{"formula": "Si(100)-(2×1) surface with every surface dimer terminated by one H per atom", "case": "etch step (*Si)2(*SiH)SiF + HF(g) + NH3(g) → (*Si)2SiF2 + *SiH2 + NH3(g) (HF breaking the Si-Si dimer bond, with NH3 as the proton's relay), 1.18 nm² cell", "xc": "HSE06-D3(BJ)//r²SCAN+rVV10", "remark": "not checked against measurements", "co-adsorption energy of both molecules before reaction (negative if bound) [eV]": -0.91, "E_rxn, isolated reactants to isolated products [eV]": -1.38, "E(adsorbed products) − E(separated reactants) [eV]": -1.57, "desorption energy of the volatile product [eV]": 0.19}